Calculated properties

Formula & Symmetry & Method & Result \\
\hline
orthorhombic AsMgNi$_{2}$ & Cmcm & r2SCAN & interband ε2 (0.5 eV) 34; interband ε2 (0.75 eV) 25; interband ε2 (1 eV) 27; interband ε2 (1.25 eV) 28; interband ε2 (1.5 eV) 21; interband ε2 (2 eV) 15 \\
orthorhombic NiRhW$_{2}$ & Pmm2 & r2SCAN & interband ε2 (3 eV) 27; interband ε2 (5 eV) 14 \\
SrRhGa4 & Cmcm & r2SCAN & interband ε2 (3 eV) 10; interband ε2 (5 eV) 5.3 \\
BaMgPdSn2 & P4/nmm & r2SCAN & interband ε2 (3 eV) 10; interband ε2 (5 eV) 5.3 \\